Computed values

formula	system	method	remark	result
amorphous HfO<sub>2</sub> with 6.7 OH per 100 Å² of surface	reaction O-H* + LaCp3 → O-La(C5H5)2* + CpH (LaCp3 = tris(cyclopentadienyl)lanthanum) at a full inhibitor layer of aniline (bound by aniline + OH* → C6H6N* + H2O; 4.2 per nm²), 1.19 nm² cell	optB88-vdW//r²SCAN+rVV10	not checked against measurements; a surface atom is drawn up, over an unknown barrier; an unconfirmed saddle; one patch of a glass that a learned potential made	ΔE<sub>TS</sub> (vs. separated reactants) 1.45 eV; energy barrier with respect to the adsorbed state 2.58 eV; shift of the transition-state energy by the inhibitor, inhibited less uninhibited surface, each at its best site 2.76 eV
amorphous SiO<sub>2</sub> with 4.1 OH per 100 Å² of surface	reaction O-H* + SiH2I2 → O-SiHI2* + H2 at a full inhibitor layer of (dimethylamino)trimethylsilane (bound by SiMe3(NMe2) + H* → SiC3H9* + C2H7N; 2.8 per nm²), 1.45 nm² cell	ωB97M-V//r²SCAN+rVV10	not checked against measurements; one patch of a glass that a learned potential made; the slab has a lower form	ΔE<sub>TS</sub> (vs. separated reactants) 1.78 eV; energy barrier with respect to the adsorbed state 2.29 eV; shift of the transition-state energy by the inhibitor, inhibited less uninhibited surface, each at its best site 0.95 eV; reaction energy from the separated reactants to the adsorbed products -0.65 eV; reaction energy from the separated reactants to the separated products -0.65 eV